Calculated properties

reaction Rh(acac)(cod)* → Rh(acac)* + cod* on Rh(211) precovered with 11.2 H per nm², 1.78 nm² cell, acac: acetylacetonate, cod: 1,5-cyclooctadiene by RPBE//rev-vdW-DF2 (remark: a lower path may have been missed; only an estimate, as no saddle converged) -> energy of the transition state relative to the gas-phase reactant 1.89 eV
β-Si3N4(0001) with NH2 and NH coverages of 6.0 and 6.0 nm⁻², band of the umbrella of CH3 bonded to C (one mode per cell) at the reacting site after the step N-H* + Ru(EtCp)(dmpd) → N-Ru(EtCp)* + Hdmpd (dmpd = 2,4-dimethylpentadienyl), 1.5 nm² cell by PBEsol (remark: not checked against measurements; the product may have lower forms) -> infrared intensity (per cell, field normal to the surface) 1.1 km/mol
hydroxylated m-HfO2(-111) surface (OH coverage: 2.3 nm⁻² terminal, 2.3 nm⁻² bridging), band of the C-C stretch of CH3 bonded to C (mixed with the rock of CH3 bonded to C; skeletal bend at S bonded to C and two Hf; the higher in wavenumber of 2 such; one mode per cell) at the reacting site after the step OH* + EtSH → SEt* + H2O, 1.3 nm² cell by r²SCAN+rVV10 (remark: such values missed their lab check in r2SCAN+rVV10; the product may have lower forms) -> harmonic wavenumber 1064 cm-1, harmonic wavenumber with D in place of H 899 cm-1
cubic C [No. 227], beryllium-tin pair (Be_C–Sn_C), charge +1, spin 1/2, about Cs symmetry by HSE06 -> net spin on all the Be atoms 0.02 electrons, net spin on all the C atoms 0.96 electrons, net spin on all the Sn atoms 0.02 electrons
elementary reaction MoBr4(ads) + SiI3(ads) → MoBr3(ads) + SiBrI3(ads) on Mo/Si-terminated tetr-MoSi2(110) by rev-vdW-DF2 (remark: this method missed its lab check) -> activation barrier from the separately adsorbed reactants 1.17 eV
decomposition of surface-bound MoF6 to surface-bound MoF5 and F on Mo(110) with 10.7 coadsorbed O atoms per nm², 1.12 nm² cell by rev-vdW-DF2 (remark: this method missed its lab check on clean surfaces' barriers; the layer rearranges into a higher form than its reference, and a lower one may exist; an adsorbed state may be short-lived; the layer has a lower arrangement that the search missed) -> activation barrier from the adsorbed reactant 0.34 eV
2H-MoTe2, iron atom occupying a molybdenum lattice site by HSE06 (remark: this charge state isn't settled) -> distance from the Fe atom to its nearest neighbour, Te (charge +1) 2.64 Å, displacement of the Fe atom from the lattice site (charge +1) 0.15 Å, distance from the Fe atom to its nearest neighbour, Te (charge 0) 2.65 Å, displacement of the Fe atom from the lattice site (charge 0) 0.10 Å, distance from the Fe atom to its nearest neighbour, Te (charge -1) 2.63 Å, displacement of the Fe atom from the lattice site (charge -1) 0.01 Å
P63mc GaN containing 1.2×10²¹ cm⁻³ of Cl_N substitutional defects (2.78% of N sites), periodic array of neutral dopants, at the undoped r2SCAN lattice, no spin-orbit coupling by LAK on r²SCAN geometries (remark: the same calculation in HSE06 missed its lab check; the Fermi level is uncertain) -> Fermi level above the valence band edge 4.357 eV, rise of the absorption edge 1.949 eV
tetragonal intermetallic TiAl3 [No. 139], vacancy-mediated bismuth diffusion, on Al's site, paired with a vacancy of Al by RPBE on r²SCAN geometries (remark: the same calculation in r2SCAN missed its lab check; an upper bound) -> activation energy of diffusion at a fixed vacancy concentration 0.48 eV
amorphous oxide of Ga and Zn in the atomic ratio 1:1, Zn atom (bonded to 3 O; to 4 O without the defect; 1.62 Å from the defect) at an O vacancy (charge 0; the missing O was bonded to 1 Ga and 2 Zn; nearest metals Ga at 1.5 Å, Zn at 1.6 Å, Zn at 1.7 Å, Zn at 3.5 Å and Zn at 3.6 Å) by r2SCAN (remark: such values missed their lab check; a learned potential made the glass) -> quadrupole coupling C_Q of ⁶⁷Zn 15.9 MHz, field-gradient asymmetry η 0.85
single interstitial Y atom in a-Ru80P20, relaxed from the largest voids, mean over sites by RPBE on r²SCAN geometries (remark: not checked against measurements; a learned potential made the glass; some hops end in hardly any well) -> solution energy at the easiest hop's saddle (against bulk Y) 1.44 eV
cubic magnesium zinc selenide MgZn3Se4 [No. 215], yttrium atom occupying a magnesium lattice site, an ordered alloy by HSE06 + a hydrogenic model with r²SCAN's band mass (remark: the host's gap may be too narrow; this method missed its lab check) -> transition level above valence band (+1/0) 2.61 eV, transition level below conduction band (+1/0) 0.03 eV